Computed values

| Crystal | Case | Functional | Remark | Reactive adsorption energy from the gas (negative if exothermic) [eV] |
|---|---|---|---|---|
| aminated m-HfO₂(001) (3.8 bridging NH₂, 3.8 bridging OH per nm²) with adsorbed Cl₂ | coverage 0.95 per nm², reacted: split into Cl (on Hf) and Cl (on N), 1 Cl-Cl bond opened | RPBE-D3//r²SCAN+rVV10 | not checked against measurements; the surface is metastable, as it has a lower form; other products may be lower | -1.09 |
| SiH2(NEt2)2 adsorbed on fluorinated bixbyite In2O3(111), with 3.4 bridging F per nm² | coverage 0.56 per nm², reacted: its Si on 1 O, rearranged, and in the adsorbate 1 Si-H bond opened and 1 N-H bond formed | RPBE-D3//r²SCAN+rVV10 | not checked against measurements; electrons probably enter the slab's conduction band, so it's sensitive to the cell and method; other products may be lower | -2.68 |